Compound & System & Method & Remark & Result \\
\hline
W(110) (clean surface) & reaction [C6H5S]* + HfCl4 → Cl* + [C6H5S]HfCl3* at a full inhibitor layer of benzenethiol (bound by PhSH → C6H5S* + ½ H2; 2.0 per nm²), less one molecule per cell,, 1.48 nm² cell & optB88-vdW//r2SCAN+rVV10 & not checked against measurements; a higher saddle may lie on the way & E$_{TS}$ − E(separated reactants) -2.06 eV; surface reaction barrier starting from the adsorbed state 0.77 eV \\
amorphous SiO$_2$ with 4.1 OH/nm² & reaction O-H* + MoO2Cl2 → O-MoO2Cl* + HCl at a full inhibitor layer of phenylphosphonic acid (bound by PhPO3H2 + OH* → PC6H6O3* + H2O; 3.4 per nm²), 1.45 nm² cell & optB88-vdW//r2SCAN+rVV10 & not checked against measurements; a higher saddle may lie on the way; a surface atom is drawn up, over an unknown barrier; an unconfirmed saddle; one patch of a glass that a learned potential made; the slab has a lower form & E$_{TS}$ − E(separated reactants) 1.21 eV; surface reaction barrier starting from the adsorbed state 2.37 eV \\
Cu(111) (clean surface) & reaction Ru(EtCp)(dmpd) → Ru(dmpd)* + EtCp* (Ru(EtCp)(dmpd) = (2,4-dimethylpentadienyl)(ethylcyclopentadienyl)ruthenium) at a full inhibitor layer of aniline (bound by aniline → C6H6N* + ½ H2; 5.4 per nm²), 1.48 nm² cell & rev-vdW-DF2//r2SCAN+rVV10 & not checked against measurements; a surface atom is drawn up, over an unknown barrier; from a constrained structure, not a true saddle & E$_{TS}$ − E(separated reactants) 2.82 eV; surface reaction barrier starting from the adsorbed state 3.27 eV; transition-state energy difference between the inhibited and uninhibited surfaces (inhibited − uninhibited, each at its best site) 2.31 eV \\
a-Si$_3$N$_4$ with 4.3 NH$_2$/nm² and 4.3 NH/nm² & reaction [C8H17O3P]H* + Hf(NMe2)4 → [C8H17O3P]Hf(NMe2)3* + HNMe2 (Hf(NMe2)4 = tetrakis(dimethylamido)hafnium) at a full inhibitor layer of octylphosphonic acid (bound by OctPO3H2 + NH2* → PC8H18O3* + NH3; 4.3 per nm²), 1.16 nm² cell & r2SCAN+rVV10 & not checked against measurements; from a constrained structure, not a true saddle; its edge-sharing tetrahedra may be unusually reactive; one patch of a glass that a learned potential made; the slab has a lower form & E$_{TS}$ − E(separated reactants) 3.39 eV; surface reaction barrier starting from the adsorbed state 4.01 eV \\